Calculated properties

We ran r²SCAN on intermetallic MgPt₆Zn₅ (No. 71) and found that its mean Bader charge on magnesium atoms is 1.64 e, its mean Bader charge on platinum atoms is -0.80 e and its mean Bader charge on zinc atoms is 0.64 e. We ran r²SCAN on intermetallic TaPd₁₂In₃ (No. 123) and found that its optical reflectivity R at 450 nm is 56 %, its optical reflectivity R at 550 nm is 65 %, its optical reflectivity R at 633 nm is 68 % and its optical reflectivity R at 650 nm is 68 %. When strontium thulium oxide (SrTm₂O₄) (No. 62) is calculated with r²SCAN, the energy separation between the two highest valence bands is 0.00 eV. When intermetallic YCo₄ (No. 139) is calculated with r²SCAN, the E_form is -0.05 eV per atom. When Nb5GaSn2 (I4/mcm) is calculated with r²SCAN, the ε2 at 3 eV excluding the intraband (Drude) term is 16 and the ε2 at 5 eV excluding the intraband (Drude) term is 7.9. We ran r²SCAN on intermetallic Sc₂RuPtGa₄ (No. 38) and found that its E_form is -0.75 eV per atom. We ran r²SCAN on lithium thorium selenide (Li₈ThSe₆) (No. 148) and found that its K/G is 1.64, its longitudinal speed of sound is 4.05 km s⁻¹, its transverse wave speed cT is 2.35 km s⁻¹, its Debye velocity is 2.61 km s⁻¹, its TD is 284 K and its glass limit of κ_lat is 0.65 W/m-K. When C14H10CdN12S2 (C2/c) is calculated with r2SCAN+rVV10 shifted to the HSE06 gap, the E_onset (direct absorption, α = 1/μm) is 3.78 eV, the computed offset of the absorption onset above the band gap is 0.07 eV, the E_onset (direct absorption, α = 10/μm) is 4.56 eV, the α_dir(589 nm) is 0.00 per μm and the maximum theoretical PV efficiency for a 0.5-micrometer-thick absorber (direct absorption only) is 0.3 %. When Co2PdPt9 (P4/mmm) is calculated with r²SCAN, the product of resistivity and electron mean free path along the least favourable axis is 11.6 ×10⁻¹⁶ Ω m² and the transport spin polarization Pt is 0.0 %. We ran r2SCAN+rVV10 on Rb2NaCeAt6 (Fm-3m) and found that its net magnetization is 0.10 μB per atom. When intermetallic CaSc₂Ga₆ (No. 71) is calculated with r²SCAN, the calcium electric field gradient (Vzz) is 3.72 ×10²¹ V/m², the calcium electric field gradient (EFG) asymmetry parameter is 0.71, the magnitude of CQ(Ca) is 3.67 MHz, the highest-frequency Ca NQR line is 0.744 MHz, the scandium electric field gradient (Vzz) is -3.25 ×10²¹ V/m² and the scandium electric field gradient (EFG) asymmetry parameter is 0.38. We ran r2SCAN shifted to the HSE06 gap on NaPuF5 (P-1) and found that its E_onset (direct absorption, α = 1/μm) is 3.54 eV, its computed offset of the absorption onset above the band gap is 0.18 eV, its E_onset (direct absorption, α = 10/μm) is 6.57 eV, its α_dir(589 nm) is 0.00 per μm and its maximum theoretical PV efficiency for a 0.5-micrometer-thick absorber (direct absorption only) is 0.7 %. When potassium lithium neptunium telluride (KLiNpTe₃) (No. 11) is calculated with r2SCAN+rVV10, the conduction-band effective mass is 14.00 m_0. We ran r²SCAN on neodymium nickel phosphide (NdNi₂P₂) (No. 139) and found that its number of electrons in occupied 5d states per Nd atom is 2.5, its number of electrons in occupied 3d states per Ni atom is 8.9, its EF-referenced center of mass of the occupied Ni 3d partial DOS is -2.38 eV, its number of electrons in occupied 3p states per P atom is 3.7 and its EF-referenced center of mass of the occupied P 3p partial DOS is -4.94 eV. We ran r²SCAN on lanthanum rhodium zinc silicide (La₂Rh₃ZnSi₄) (No. 115) and found that its D(EF) is 0.54 per eV per atom. We ran r²SCAN on CaMgPt2Ge2 (P-3m1) and found that its width of the hyperbolic region is 0.49 eV and its avg. Im ε_inter for λ from 800 to 2500 nm is 18.